In3GaAlP5 (Imm2) | SevenNet-0 (machine-learned potential) | volume per atom: 24.0 A^3/atom